Relaxed structures from a DFT study of the In vacancy at the P core of the Lomer edge dislocation in InP (F-43m)

They can include metastable forms and reference structures, such as a clean host or a free molecule. Learned potentials proposed many of the starting structures, and made any amorphous part.

The defect in the dipole's cell (In279P280, charge -1), relaxed in r2SCAN:
559
Lattice="20.6708 -20.9767 -2.0937 20.6722 20.9767 2.0832 0 0 16.707" pbc="T T T"
In 13.029 -12.568 -0.058
P 15.136 -11.201 -0.058
In 20.64 -18.75 -0.007
P 22.816 -17.26 -0.007
P 18.64 -17.2 -0.002
In 21.248 -12.775 -0.008
In 25.387 -12.807 -0.006
In 17.184 -12.655 -0.011
P 27.545 -11.357 -0.001
P 23.333 -11.264 -0.005
P 19.256 -11.211 -0.013
P 11.022 -11.088 -0.039
In 8.95 -6.906 -0.021
In 13.093 -6.906 -0.023
In 17.177 -6.846 -0.015
In 21.203 -6.739 -0.006
In 25.368 -6.726 0.001
In 29.595 -6.655 0.008
In 33.793 -6.655 0.008
P 11.022 -5.53 -0.021
P 6.932 -5.429 -0.017
P 15.112 -5.43 -0.019
P 19.115 -5.241 -0.01
P 23.237 -5.222 -0.002
P 27.425 -5.165 0.01
P 35.962 -5.165 0.006
P 31.693 -5.063 0.014
In 9.652 -1.219 -0.019
In 12.392 -1.22 -0.018
In 1.564 -0.76 0
In 5.721 -0.84 -0.008
In 16.323 -0.841 -0.011
In 20.48 -0.76 -0.005
In 24.695 -0.72 0.006
In 38.693 -0.72 0
In 28.981 -0.556 0.052
In 34.409 -0.558 0.05
P 30.577 1.55 0.184
P 32.81 1.547 0.178
In 15.172 -9.761 2.03
In 29.688 8.408 2.029
P 27.581 9.776 2.029
P 20.227 -20.204 2.085
In 23.115 -15.785 2.079
In 18.999 -15.746 2.083
P 25.271 -14.315 2.082
P 21.101 -14.247 2.081
P 17.115 -14.076 2.085
In 19.284 -9.759 2.075
In 23.363 -9.756 2.083
In 27.548 -9.802 2.087
In 11.022 -9.689 2.056
P 8.924 -8.329 2.056
P 13.12 -8.329 2.055
P 17.225 -8.304 2.054
P 25.45 -8.253 2.087
P 21.302 -8.224 2.079
P 29.617 -8.215 2.093
In 11.022 -4.121 2.069
In 7.063 -4.009 2.071
In 14.981 -4.009 2.069
In 18.896 -3.768 2.076
In 23.02 -3.732 2.085
In 27.279 -3.643 2.094
In 36.109 -3.643 2.091
In 31.694 -3.503 2.103
P 9.072 -2.572 2.07
P 12.972 -2.573 2.07
P 5.252 -2.276 2.079
P 16.792 -2.277 2.076
P 20.878 -2.221 2.081
P 25.049 -2.196 2.09
P 38.338 -2.196 2.084
P 29.37 -2.081 2.1
P 34.016 -2.082 2.099
In 8.497 2.013 2.08
In 13.549 2.013 2.08
In 4.184 2.19 2.084
In 17.862 2.19 2.08
In 22.078 2.226 2.084
In 26.227 2.28 2.091
In 37.165 2.279 2.087
P 11.023 3.207 2.084
P 6.442 3.611 2.085
P 15.604 3.611 2.083
P 19.901 3.716 2.085
P 24.078 3.775 2.086
P 27.969 4.117 2.099
P 35.421 4.115 2.095
In 8.942 8.008 2.09
In 13.104 8.008 2.089
In 17.33 8.169 2.087
In 21.469 8.202 2.081
In 25.532 8.323 2.079
P 11.023 9.599 2.095
P 15.172 9.619 2.093
P 19.383 9.712 2.085
P 23.46 9.767 2.076
In 25.539 14.131 2.072
In 21.513 14.239 2.083
In 17.349 14.251 2.093
P 23.6 15.736 2.078
P 19.478 15.755 2.088
In 30.197 3.014 2.315
In 33.2 3 2.314
In 31.695 5.356 3.901
In 13.058 -12.568 4.064
P 15.16 -11.185 4.108
P 11.022 -11.121 4.123
In 8.949 -6.918 4.145
In 13.094 -6.919 4.144
In 17.173 -6.859 4.139
P 11.022 -5.541 4.15
P 29.735 6.947 4.066
P 33.654 6.947 4.062
In 27.544 11.216 4.116
P 25.491 12.674 4.141
In 20.709 -18.763 4.174
P 22.862 -17.257 4.17
P 18.741 -17.199 4.176
In 21.262 -12.769 4.168
In 25.395 -12.804 4.17
In 17.203 -12.647 4.173
P 27.55 -11.353 4.175
P 23.345 -11.258 4.172
P 19.274 -11.203 4.166
In 21.202 -6.74 4.167
In 25.367 -6.727 4.176
In 29.592 -6.656 4.182
In 33.795 -6.656 4.183
P 6.934 -5.437 4.153
P 15.11 -5.437 4.151
P 19.11 -5.249 4.157
P 23.236 -5.222 4.171
P 27.423 -5.165 4.183
P 35.964 -5.165 4.18
P 31.693 -5.066 4.188
In 9.652 -1.22 4.16
In 12.392 -1.221 4.16
In 1.567 -0.762 4.173
In 5.721 -0.841 4.166
In 16.323 -0.841 4.164
In 20.478 -0.763 4.168
In 24.693 -0.722 4.174
In 38.695 -0.721 4.169
In 28.943 -0.649 4.197
In 34.446 -0.65 4.195
P 7.933 0.619 4.169
P 14.111 0.618 4.168
P 3.75 0.742 4.173
P 18.295 0.742 4.169
P 22.489 0.772 4.175
P 26.704 0.848 4.187
P 36.684 0.849 4.184
In 11.023 4.804 4.172
In 6.651 5.105 4.173
In 15.395 5.105 4.171
In 19.602 5.191 4.171
In 23.719 5.231 4.171
In 27.687 5.518 4.188
In 35.702 5.517 4.183
P 8.918 6.44 4.178
P 13.128 6.44 4.177
P 17.446 6.66 4.175
P 21.616 6.729 4.17
P 25.601 6.902 4.175
In 11.023 11.167 4.183
In 15.168 11.175 4.181
In 19.354 11.22 4.173
In 23.432 11.218 4.164
P 17.266 12.723 4.179
P 13.099 12.761 4.188
P 21.414 12.753 4.169
In 19.695 17.246 4.175
In 23.819 17.209 4.164
P 21.838 18.756 4.169
P 30.583 1.361 4.285
P 32.8 1.357 4.285
In 29.657 8.41 6.149
In 11.022 -9.708 6.213
In 15.191 -9.741 6.19
P 8.926 -8.338 6.226
P 13.118 -8.338 6.224
P 17.243 -8.289 6.225
In 11.022 -4.132 6.241
In 7.06 -4.015 6.242
In 14.984 -4.016 6.239
In 18.891 -3.781 6.249
P 9.073 -2.582 6.244
P 12.971 -2.583 6.244
P 31.693 4.437 6.249
P 27.555 9.793 6.195
In 25.543 14.119 6.225
P 23.606 15.728 6.244
P 20.242 -20.21 6.261
In 23.131 -15.782 6.258
In 19.022 -15.734 6.259
P 25.283 -14.311 6.26
P 21.123 -14.239 6.26
P 17.122 -14.084 6.258
In 19.296 -9.753 6.253
In 23.371 -9.751 6.261
In 27.552 -9.799 6.265
P 21.312 -8.218 6.257
P 25.456 -8.247 6.267
P 29.619 -8.211 6.272
In 23.017 -3.733 6.26
In 27.27 -3.656 6.278
In 36.117 -3.655 6.275
In 31.695 -3.513 6.282
P 5.253 -2.28 6.253
P 16.791 -2.28 6.25
P 20.871 -2.228 6.254
P 25.045 -2.198 6.263
P 38.341 -2.197 6.258
P 29.362 -2.102 6.287
P 34.024 -2.102 6.286
In 8.508 2.011 6.258
In 13.537 2.011 6.257
In 4.216 2.185 6.262
In 17.829 2.185 6.258
In 22.007 2.213 6.264
In 26.086 2.257 6.275
In 37.302 2.257 6.271
P 11.023 3.208 6.261
P 6.461 3.613 6.262
P 15.584 3.612 6.26
P 19.854 3.719 6.262
P 23.975 3.777 6.264
P 27.814 4.063 6.266
P 35.573 4.061 6.26
In 8.944 8.009 6.266
In 13.102 8.01 6.266
In 17.322 8.172 6.263
In 21.455 8.207 6.258
In 25.513 8.331 6.262
P 11.023 9.603 6.272
P 15.167 9.624 6.27
P 19.372 9.718 6.262
P 23.442 9.775 6.256
In 17.349 14.249 6.267
In 21.514 14.237 6.256
P 19.48 15.755 6.262
In 29.915 2.728 6.373
In 33.471 2.729 6.37
In 20.715 -18.763 8.347
P 22.867 -17.257 8.345
P 18.749 -17.197 8.347
In 21.275 -12.763 8.347
In 25.401 -12.802 8.349
In 17.215 -12.644 8.338
In 13.135 -12.44 8.28
P 19.286 -11.199 8.343
P 11.022 -11.098 8.311
P 15.234 -11.099 8.315
In 8.944 -6.922 8.313
In 13.099 -6.922 8.312
In 17.17 -6.867 8.326
In 21.202 -6.74 8.348
P 11.022 -5.55 8.325
P 6.931 -5.438 8.328
P 15.112 -5.439 8.326
P 19.107 -5.253 8.339
In 9.652 -1.227 8.333
In 12.392 -1.228 8.333
In 1.577 -0.772 8.35
In 5.727 -0.847 8.343
In 16.317 -0.847 8.341
In 20.467 -0.772 8.345
In 38.706 -0.733 8.35
P 7.938 0.615 8.344
P 14.107 0.615 8.343
P 3.759 0.738 8.349
P 18.286 0.737 8.345
In 15.387 5.106 8.349
In 19.585 5.194 8.35
In 23.695 5.243 8.348
In 27.685 5.497 8.345
In 35.702 5.495 8.34
In 31.694 5.801 8.341
P 21.594 6.737 8.349
P 25.593 6.894 8.347
P 29.593 7.111 8.3
P 33.795 7.111 8.298
In 23.42 11.225 8.342
In 27.525 11.237 8.277
P 25.473 12.689 8.312
P 21.404 12.759 8.347
In 23.825 17.197 8.337
P 21.845 18.75 8.343
P 23.355 -11.252 8.352
P 27.554 -11.35 8.354
In 25.367 -6.726 8.36
In 29.593 -6.654 8.365
In 33.795 -6.653 8.365
P 23.236 -5.221 8.351
P 27.423 -5.163 8.374
P 35.964 -5.163 8.371
P 31.693 -5.063 8.375
In 24.682 -0.734 8.355
In 28.944 -0.659 8.383
In 34.445 -0.659 8.382
P 22.474 0.765 8.351
P 26.685 0.841 8.36
P 36.703 0.842 8.357
In 11.023 4.805 8.351
In 6.659 5.106 8.351
P 8.923 6.443 8.355
P 13.123 6.443 8.354
P 17.434 6.665 8.353
In 11.023 11.17 8.361
In 15.165 11.178 8.359
In 19.346 11.225 8.351
P 17.26 12.729 8.359
P 13.097 12.766 8.367
In 19.699 17.244 8.35
P 30.577 1.36 8.457
P 32.81 1.358 8.454
P 20.238 -20.205 10.437
In 23.129 -15.783 10.434
In 19.02 -15.734 10.431
P 25.281 -14.312 10.436
P 21.12 -14.239 10.435
P 17.126 -14.075 10.429
In 19.292 -9.757 10.435
In 23.369 -9.752 10.444
In 27.551 -9.799 10.446
In 11.022 -9.662 10.378
In 15.195 -9.727 10.429
P 8.916 -8.317 10.412
P 13.128 -8.317 10.41
P 17.248 -8.28 10.431
P 21.309 -8.221 10.439
In 11.022 -4.133 10.413
In 7.062 -4.019 10.419
In 14.982 -4.019 10.417
In 18.89 -3.78 10.428
In 23.016 -3.735 10.441
P 9.073 -2.584 10.42
P 12.971 -2.584 10.42
P 5.255 -2.282 10.431
P 16.788 -2.282 10.429
P 20.87 -2.228 10.435
P 25.042 -2.199 10.449
P 38.344 -2.198 10.443
In 8.509 2.009 10.433
In 13.536 2.009 10.432
In 4.219 2.184 10.437
In 17.826 2.183 10.434
In 22.002 2.212 10.437
In 26.077 2.257 10.44
In 37.313 2.256 10.437
P 11.023 3.207 10.438
P 6.464 3.612 10.438
P 15.582 3.611 10.436
P 19.85 3.719 10.437
P 23.968 3.779 10.434
P 27.799 4.072 10.439
P 35.588 4.07 10.434
In 8.946 8.011 10.445
In 13.099 8.011 10.444
In 17.315 8.175 10.442
In 21.442 8.214 10.437
In 25.501 8.333 10.427
In 29.58 8.538 10.365
P 11.023 9.606 10.45
P 15.162 9.627 10.448
P 19.361 9.724 10.442
P 23.43 9.778 10.432
P 27.482 9.878 10.401
In 25.546 14.111 10.412
In 21.513 14.238 10.438
P 23.609 15.724 10.426
P 19.48 15.756 10.441
P 25.455 -8.247 10.451
P 29.619 -8.21 10.454
In 27.275 -3.644 10.468
In 36.112 -3.643 10.465
In 31.694 -3.503 10.468
P 29.366 -2.082 10.49
P 34.019 -2.082 10.489
In 29.907 2.764 10.519
In 33.479 2.763 10.516
P 31.694 4.47 10.463
In 17.349 14.251 10.452
In 20.699 -18.757 12.524
P 22.854 -17.256 12.522
P 18.728 -17.192 12.521
In 21.254 -12.773 12.529
In 25.39 -12.807 12.528
In 17.191 -12.654 12.522
In 13.065 -12.469 12.473
P 27.547 -11.355 12.532
P 23.338 -11.262 12.53
P 19.263 -11.208 12.525
P 15.183 -11.145 12.53
P 11.022 -11.044 12.483
In 8.949 -6.91 12.503
In 13.094 -6.91 12.501
In 17.179 -6.848 12.517
In 21.204 -6.738 12.526
In 25.372 -6.721 12.541
In 29.595 -6.65 12.544
In 33.792 -6.65 12.545
P 11.022 -5.535 12.507
P 6.931 -5.432 12.513
P 15.112 -5.433 12.511
P 19.116 -5.241 12.523
P 23.238 -5.22 12.532
In 9.652 -1.226 12.508
In 12.392 -1.227 12.508
In 1.573 -0.767 12.528
In 5.725 -0.845 12.52
In 16.319 -0.845 12.518
In 20.471 -0.768 12.523
In 24.685 -0.727 12.535
In 38.702 -0.726 12.529
P 7.937 0.616 12.52
P 14.107 0.616 12.519
P 3.756 0.74 12.526
P 18.288 0.739 12.522
P 22.478 0.771 12.527
P 26.686 0.856 12.534
P 36.702 0.856 12.531
In 11.023 4.804 12.528
In 6.657 5.106 12.527
In 15.389 5.105 12.525
In 19.588 5.193 12.526
In 23.697 5.242 12.519
In 27.682 5.514 12.51
In 35.706 5.513 12.504
In 31.694 5.891 12.503
P 8.922 6.442 12.532
P 13.124 6.442 12.531
P 17.436 6.664 12.529
P 21.597 6.737 12.524
P 25.589 6.902 12.518
P 29.571 7.149 12.462
P 33.817 7.149 12.46
In 11.023 11.17 12.542
In 15.165 11.178 12.54
In 19.347 11.224 12.534
In 23.424 11.221 12.524
In 27.52 11.251 12.515
P 17.261 12.729 12.543
P 25.467 12.698 12.518
P 13.097 12.767 12.548
P 21.407 12.756 12.528
In 19.7 17.243 12.531
In 23.825 17.197 12.515
P 21.846 18.749 12.523
P 27.428 -5.155 12.559
P 35.959 -5.155 12.555
P 31.693 -5.056 12.558
In 28.961 -0.605 12.575
In 34.427 -0.605 12.573
P 30.575 1.461 12.661
P 32.811 1.46 12.659
P 20.224 -20.202 14.612
In 23.085 -15.783 14.614
In 18.931 -15.737 14.617
P 21.056 -14.252 14.614
P 25.252 -14.319 14.614
P 17.008 -14.086 14.611
In 19.289 -9.756 14.61
In 23.365 -9.756 14.617
In 27.55 -9.802 14.62
In 11.022 -9.667 14.59
In 15.191 -9.719 14.606
P 8.921 -8.313 14.596
P 13.122 -8.313 14.595
P 17.245 -8.28 14.607
P 25.452 -8.253 14.622
P 21.306 -8.222 14.614
P 29.618 -8.215 14.627
In 11.022 -4.123 14.596
In 7.062 -4.01 14.601
In 14.982 -4.01 14.599
In 18.896 -3.769 14.61
In 23.022 -3.73 14.619
In 27.289 -3.622 14.645
In 36.099 -3.622 14.642
In 31.694 -3.485 14.646
P 9.072 -2.575 14.6
P 12.972 -2.575 14.6
P 5.252 -2.277 14.61
P 16.792 -2.277 14.608
P 20.878 -2.22 14.615
P 25.049 -2.191 14.627
P 38.338 -2.191 14.621
In 8.505 2.01 14.61
In 13.54 2.01 14.609
In 4.21 2.187 14.615
In 17.835 2.187 14.611
In 22.017 2.219 14.614
In 26.095 2.267 14.615
In 37.295 2.266 14.611
P 11.023 3.207 14.615
P 6.457 3.612 14.615
P 15.588 3.611 14.613
P 19.863 3.72 14.614
P 23.989 3.783 14.609
P 27.809 4.098 14.61
P 35.579 4.097 14.605
In 8.943 8.008 14.623
In 13.103 8.008 14.622
In 17.327 8.17 14.621
In 21.463 8.204 14.618
In 25.524 8.325 14.61
In 29.651 8.51 14.557
P 11.023 9.601 14.627
P 15.17 9.621 14.626
P 19.378 9.714 14.62
P 23.452 9.769 14.615
P 27.533 9.833 14.616
In 25.537 14.13 14.604
In 21.511 14.239 14.616
In 17.345 14.256 14.632
P 23.6 15.736 14.61
P 19.478 15.757 14.622
P 29.381 -2.045 14.672
P 34.005 -2.046 14.671
In 33.455 2.839 14.75
P 31.693 4.661 14.729
In 29.932 2.838 14.753
P 29.903 6.987 16.598
P 33.482 6.986 16.597
P 7.933 0.619 16.698
P 14.112 0.619 16.697
P 3.749 0.742 16.702
P 18.296 0.741 16.698
P 22.492 0.774 16.702
P 26.7 0.861 16.703
P 36.688 0.861 16.7
In 11.023 4.804 16.705
In 6.64 5.105 16.705
In 15.406 5.105 16.704
In 19.632 5.193 16.706
In 23.786 5.24 16.706
In 27.817 5.511 16.699
In 35.569 5.509 16.694
P 31.691 5.673 16.668
P 8.913 6.438 16.709
P 13.133 6.438 16.708
P 17.464 6.657 16.707
P 21.66 6.724 16.703
P 25.706 6.893 16.7
In 11.023 11.167 16.716
In 15.167 11.175 16.714
In 19.351 11.221 16.707
In 23.427 11.222 16.7
In 27.525 11.257 16.693
P 17.264 12.723 16.714
P 25.471 12.697 16.694
P 13.098 12.761 16.721
P 21.409 12.755 16.703
In 19.694 17.248 16.709
In 23.819 17.208 16.698
P 21.838 18.757 16.703
